{"formula": "Ga4Al11GeSb16", "sg": "C2", "xc": "DFT-HSE06", "calculated widest band gap in the vicinity of the Fermi level [eV]": 0.705, "calculated occupied-unoccupied gap [eV]": 0.000}